Compound	Space group	Method	Net moment [μB/atom]
olivine-type CaMgGeO4	-	hybrid DFT (HSE06)	0.00
Lu2MnTiO6	P21/c	r2SCAN+U	0.00
β-NaFeO2-type LiGaS2	-	r2SCAN+rVV10	0.00
Sc3SiSe2	P-3m1, #164	r2SCAN+rVV10	0.00
Bi2Fe2Ga2O9	Pbam	r2SCAN+U	0.00
MgCd2S3	Cmc21, #36	r2SCAN+rVV10	0.00
PdSbSe	P213	DFT (LDA)	0.00
PbSnSe2	R-3m, #166	DFT (r2SCAN)	0.00
SiSe2	I-42d, #122	HSE06+D3	0.00
Zn2Te3O8	C2/c	r2SCAN+rVV10	0.00
YZnGe	P63/mmc	rev-vdW-DF2	0.00
zinc-blende SrSe	-	r2SCAN+rVV10	0.00
SrIr2In2	I4/mmm	r2SCAN+rVV10	0.00
Hf3CdN	Cmcm, #63	DFT (r2SCAN)	0.00
GaSiTe3	P-31m	r2SCAN+rVV10	0.00
NaMgBO3	C2/m, #12	DFT (r2SCAN)	0.00
Mg3SeS2	Immm, #71	r2SCAN+rVV10	0.00
Cu2BeSiTe4	I-4, #82	HSE06+D3	0.00
Mg2CdZn2Se5	Imm2	HSEsol	0.00
pyrite-type CdS2	Pa-3, #205	hybrid DFT (HSE06)	0.00
Ca4Al6O13	I-43m	r2SCAN+rVV10	0.00
Cu3TiSe4	P-43m, #215	DFT (r2SCAN)	0.00
YSb3Te6	R3m, #160	optB86b-vdW	0.00
Ag3SbS4	Pmn21, #31	DFT (r2SCAN)	0.00
anti-K2NiF4-type Ca4As2O	-	r2SCANh	0.00
Zr4TcZn3	P4/mmm	DFT (r2SCAN)	0.00
Sr3As4	Fdd2, #43	r2SCAN+rVV10	0.00
MgZr6O12	R-3	r2SCAN+rVV10	0.10
Na5Mg3Sb2O10	P1, #1	r2SCAN+U	0.00
KAg2As2	I4/mmm, #139	DFT (r2SCAN)	0.00
ordered CdSnSb1.5P0.5	C2, #5	r2SCAN+rVV10	0.00
WSi	P213, #198	DFT (r2SCAN)	0.00